DFT results

LDA predicts that Ni2Ir (space group P-6m2) (remark: doubtful: it includes the strain energy of another functional's geometry) has an E_form of 0.11 eV atom⁻¹.
PET-OMat-S (machine-learned potential) predicts that BaSrGe (space group F-43m, No. 216) has an E_form of -0.48 eV atom⁻¹.
rMS-RPBEl predicts that AlTe (space group R-3m) (remark: doubtful: it includes the strain energy of another functional's geometry) has an E_form of -0.40 eV atom⁻¹.
HSE06 gives In2AlBN4 (space group Amm2, No. 38) an E_form of -0.24 eV atom⁻¹.
r2SCAN predicts that In8SnPb (space group C2/m, No. 12) has an E_form of 0.03 eV atom⁻¹.
LDA predicts that NiYSe (space group Amm2, No. 38) has an E_form of -1.14 eV atom⁻¹.
TPSS gives GePb2C2Sn (space group P3m1, No. 156) (remark: doubtful: it includes the strain energy of another functional's geometry) an E_form of 0.93 eV atom⁻¹.
PET-MAD-S 1.6 (machine-learned potential) gives InAl3P2As2 (space group P3m1, No. 156) an E_form of -0.57 eV atom⁻¹.